Calculated properties

Calculations on the aqueous cleavage of the Al-N bond of AlCl2(H2O)-NHAl(OH)2(H2O) (a cluster model of AlN) by HF with H3O⁺ (3 further explicit waters, etchant at 1 mol/L, its parts already together, a path on which the metal first binds the new group) with ωB97M-V/SMD//B3LYP-D4 (remark: this method missed its lab check; includes the metal's uptake of water; the metal may hold too few waters; forms with a further bridge, which can be much lower, were left out) yield an electronic energy of the reactant complex relative to the separated reactants of -158.6 kJ/mol, an electronic energy of the first transition state relative to the separated reactants (Al-F forms) of -130.4 kJ/mol, an electronic energy of the intermediate relative to the separated reactants (with the bond whole and a new group other than water on the metal) of -184.0 kJ/mol, an electronic energy of the second transition state relative to the separated reactants (Al-N breaks) of -114.3 kJ/mol and an electronic energy of the product complex relative to the separated reactants of -232.1 kJ/mol.
With r2SCAN+rVV10, we obtain for an isolated W adatom on Ru(0001) with 25% Pt in the top layer (remark: this method missed its lab check on metal adatoms; the added element's arrangement is assumed) an adsorption energy from the free atom (negative if bound) of -6.707 eV.
Calculations on a nearest-neighbor Ga_Al–C_Al pair in alpha-Al2O3 (charge +2, C1 symmetry, local vibrational mode: the highest of 3) with r²SCAN yield a share of the mode's kinetic energy (on the defect's C) of 0.75, a share of the mode's kinetic energy (on an O 1.29 Å from the defect's C) of 0.16, a share of the mode's kinetic energy (on an O 1.30 Å from the defect's C, the higher in share of 2 such) of 0.05, a share of the mode's kinetic energy (on an O 1.30 Å from the defect's C, the lower in share of 2 such) of 0.02 and an angle of the motion from the c axis (for the defect's C) of 88 degrees.
Calculations on the band of the antisymmetric Ru-C stretch of CH bonded to two C and Ru (mixed with the skeletal bend at CH bonded to two C and Ru; one mode per cell) at the reacting site before the step O-Ru(C5H5)* + HCOOH → O-Ru(O2CH)* + CpH (earlier: RuCp2 binds at O-H and loses Cp as CpH) on hydroxylated (101) face of α-cristobalite SiO2 with 4.9 OH nm⁻² present as single silanols (1.6 nm² supercell) with r2SCAN+rVV10 (remark: such values missed their lab check in r2SCAN+rVV10) yield a harmonic wavenumber of 477 cm-1 and a harmonic wavenumber with D in place of H of 447 cm-1.
Calculations on a surface O atom (bonded to H and 3 Zn; level with the adsorbate-free surface's top heavy atom) beside reacted H2S (split into SH (on Zn) and H (on O)) on clean wurtzite ZnO(10-10) (adsorbate coverage of 0.75 per nm²) with PBEsol ΔSCF on r2SCAN+rVV10 geometries (remark: its lab check passed, but had no case like this; other products may be lower) yield a core-level O 1s binding energy (from the vacuum level of the adsorbate-free surface, calibrated to one measured line) of 537.60 eV and a core-level O 1s binding-energy shift (relative to the substrate's own line) of 1.98 eV.
With HSE06 on r2SCAN+rVV10 geometries, we obtain for P21/c ZrO2 (coherent with the (011) plane of the polar phase at -2% biaxial strain, in its own most stable orientation) (remark: not checked against measurements) an energy relative to the polar Pca21 film of -60.8 meV per formula unit.
Calculations on the oxidative addition reaction Ir(Me-amd)(CO)(g) + H2O(g) → IrH(Me-amd)(OH)(CO)(g) (Me-amd: N,N'-dimethylacetamidinate) with ωB97X-D3(BJ) yield an activation entropy at 298 K and 1 bar (from separated reactants, singlet path) of -160.8 J/(mol K) and a zero-point contribution to the activation enthalpy (from separated reactants, singlet path) of -1.2 kJ/mol.
Calculations on the clean Ag(100) surface after uptake of 3.0 F atoms/nm² (surface unit cell of 1.33 nm²) with r2SCAN+rVV10 (remark: this method missed its lab check on level shifts) yield a work function of 5.01 eV and a change in work function from the unmodified surface of 0.73 eV.
Calculations on a-In-Ga-Zn-O (In:Ga:Zn = 2:1:1) containing an O_i defect (at a site where it rests at charge 0 as a peroxide ion, with O bonded to In at 2.18 Å, Ga at 2.19 Å, In at 2.24 Å, and O bonded to In at 2.11 Å) with HSE (remark: a learned potential made the glass; not checked against measurements, and a related check on crystals missed; a single hole may be bound too weakly; one site in one model; a lower form of another sort isn't counted) yield an effective correlation energy U of -1.39 eV.
With r2SCAN molecular dynamics, we obtain for one impact of a neutral 50 eV Ar atom on rearranged form of amorphous Si3N4 with NH2 and NH (incident along the normal, on a line that passes 1.32 Å from N 3.1 Å below the top and 1.86 Å from N 2.8 Å below the top, slab at 0 K) (remark: one trajectory, not a mean; a learned potential made the glass) a closest approach of the projectile to any H atom of 1.90 Å, a closest approach of the projectile to any N atom of 1.74 Å, a closest approach of the projectile to any Si atom of 1.41 Å, a greatest recoil energy of any of the slab's Si atoms of 12.04 eV, a greatest recoil energy of any of the slab's N atoms of 10.38 eV and a greatest recoil energy of any of the slab's H atoms of 1.79 eV.
Calculations on a vacant oxygen site near the boundary between the Al2O3 overlayer and gallium-terminated GaAs(001) (0.1 Å into the amorphous Al2O3 from interface 2, the lower cation-terminated (001) face of GaAs against Al2O3, at a site bonded to 1 Al + 2 Ga, Fermi level at the VBM of GaAs, against O2 molecules) with HSE (remark: one site in one model; a lower structure may be missing; not checked against measurements) yield a formation energy (charge +2) of 3.68 eV.
Calculations on an F atom (bonded to B) of intact adsorbed BF3 on bare m-HfO2(-111) surface (adsorbate coverage of 0.76 per nm²) with r2SCAN+rVV10 yield a bond length F-B of 1.34 Å and a height above the adsorbate-free surface's top heavy atom of 2.2 Å.
Calculations on a Ga atom (bonded to 4 O; 3.84 Å from the defect) (the lower in shift of 2 such) at an O vacancy with one H 2.5 Å away (charge -1; as H on metal; the missing O was bonded to 2 Ga and 2 Zn; the metals nearest to the vacant site are Zn at 1.6 Å, Ga at 2.1 Å, Ga at 2.2 Å, Zn at 2.4 Å and Ga at 3.6 Å) in gallium zinc oxide (amorphous, 2 Ga per 1 Zn) with r²SCAN (remark: not checked against measurements; a learned potential made the glass; metals trap two of the electrons; without the cell's charged background, about 0.2 eV higher per unit of positive charge; with the core hole its sign may differ) yield an initial-state Ga 1s binding-energy shift (relative to its element's mean in the defect-free film) of -0.22 eV and an initial-state Ga 1s binding-energy shift (relative to the same atom without the defect) of -0.05 eV.
Calculations on the [WOF4(H2O)]⁻ + H⁺ + e⁻ ⇌ [WF4(OH)(H2O)]⁻ couple in water with ωB97M-V/SMD//B3LYP-D4 with no outer waters (remark: this method missed its lab check; the method's mean absolute error on like measurements is 0.49 V) yield a standard reduction potential vs SHE of -0.87 V.
With HSE06 ΔSCF on r2SCAN geometries, we obtain for a Ga atom (neighbours O at 1.82, 1.83 and 1.87 Å; H at 1.64 Å; nearest metal Ga at 3.11 Å; 1.64 Å from the defect) at an O vacancy holding two H (charge 0; as two H on metals; the missing O was bonded to 3 In and 1 Ga; nearest metals Ga at 1.9 Å, In at 2.3 Å, In at 2.4 Å, In at 2.8 Å and Zn at 3.3 Å) in amorphous InGaZnO4 with a low mass density of 5.53 g cm⁻³ (remark: not checked against measurements; a learned potential made the glass; includes a lasting rearrangement of the glass) a core-level Ga 2p binding-energy shift (relative to its element's mean in the defect-free film) of -0.12 eV.
Calculations on the reaction NH* + O* → OH* + N* on Sc/Si-terminated ScSi(010) (axes c < a < b) with r2SCAN+rVV10//rev-vdW-DF2 (remark: not checked against measurements) yield a reaction energy (each species adsorbed separately) of 0.09 eV.